DFT results

formula, space group, case, theory, result
fluorite-type FeSi2, -, "biaxial ε∥ = +0.5%, (111) plane", HSE06 hybrid DFT, density of states N(E) averaged over approximately EF ± 0.2 eV 0.670 states/eV per atom; avg. Fermi velocity vF 5.393 10⁵ m/s; E(ε) − E(0) 0.145 meV per atom; mean in-plane stress (negative in compression) 0.359 GPa
Ba2SrW2O9, R-3m, -, DFT-LDA, computed minimum direct band gap 2.671 eV